DFT results

* amorphous Al2O3 with 7.2 OH/nm², reaction C6H15OSi* + H* → C6H16OSi at a full inhibitor layer of butyl(dimethylamino)dimethylsilane (bound by SiMe2(nBu)(NMe2) + H* → SiC6H15* + C2H7N; 2.7 per nm²), A = 1.11 nm² per cell: optB88-vdW//r2SCAN+rVV10 (remark: r2SCAN+rVV10 missed its lab check on layers' densities and losses; one patch of a glass that a learned potential made; the slab has a lower form) activation barrier 0.36 eV, reaction energy (to the adsorbed products) 0.20 eV, reaction energy (to the separated products) 1.64 eV, desorption energy of the gaseous product 1.44 eV
* H-passivated Si(110), reaction CH3(g) + H* → CH4(g) (abstraction by a radical) at a surface Si atom, in-plane supercell area of 1.25 nm²: rev-vdW-DF2//r2SCAN+rVV10 (remark: r2SCAN+rVV10 missed its lab check on barriers) activation barrier (from the adsorbed state) -0.01 eV, transition-state energy (relative to the separated reactants) -0.13 eV, reverse barrier (from the adsorbed products) 1.29 eV, overall barrier (largest rise from any state to a later one, desorption included) 0.11 eV